Calculated properties

gas-phase ion-pair formation e⁻ + Et2S → CH3CHSCH2CH3⁺ + H⁻ + e⁻, parent molecule: diethyl sulfide by r²SCAN-D4//ωB97X-D3(BJ) (remark: not checked against measurements) → thermochemical threshold E_th(0 K) 9.37 eV
dissociative electron capture by gaseous TiHF₂ to give TiF₂⁻ and atomic hydrogen by r²SCAN-D4//ωB97X-D3(BJ) (remark: not checked against measurements) → thermochemical threshold E_th(0 K) 1.93 eV
the gas-phase dissociative ionization e⁻ + NsBu2 → CH3CH2CH(CH3)N⁺ (rearranged) + CH3CHCH2CH3 + 2 e⁻, parent molecule: di-sec-butylaminyl radical by CCSD(T)//ωB97X-D3(BJ) (remark: not checked against measurements) → thermochemical threshold E_th(0 K) 9.48 eV
gas-phase dissociative ionization e⁻ + TaCl4(OPh) → TaCl3(OPh)⁺ + Cl + 2 e⁻ by PBE0-D3(BJ)//ωB97X-D3(BJ) (remark: not checked against measurements) → thermochemical threshold E_th(0 K) 10.28 eV